Calculated properties

With r²SCAN+rVV10, we obtain for Zr6Ru5Pd (space group Immm) (remark: doubtful: it includes the strain energy of another functional's geometry) a formation energy from the elements of -0.68 eV/atom.